Calculated properties

Compound & Method & Remark & Result \\
\hline
pseudomorphic Ru on Pd(110) & RPBE & the same calculation in r2SCAN+rVV10 missed its lab check on wetting; the program warned about an electronic state; the slab's magnetism may be an artefact & ΔEf (ML 1) per atom vs. unstrained bulk metal, negative for wetting 1.23 eV; energy cost per atom of growing monolayer 2 from strain-free bulk metal 0.08 eV; energy cost per atom of growing monolayer 3 from strain-free bulk metal 0.17 eV; change in surface energy on adding the first monolayer, relative to the bulk metal 1.76 J/m2; binding energy per atom of the first monolayer relative to free atoms (positive = bound) 4.75 eV \\
pseudomorphic Os film on Rh(100) & RPBE & the same calculation in r2SCAN+rVV10 missed its lab check on wetting & ΔEf (ML 1) per atom vs. unstrained bulk metal, negative for wetting 0.80 eV; energy cost per atom of growing monolayer 2 from strain-free bulk metal 0.01 eV; energy cost per atom of growing monolayer 3 from strain-free bulk metal 0.19 eV; change in surface energy on adding the first monolayer, relative to the bulk metal 1.73 J/m2; binding energy per atom of the first monolayer relative to free atoms (positive = bound) 6.79 eV; energy per atom to bury the first monolayer beneath the top substrate layer -0.83 eV \\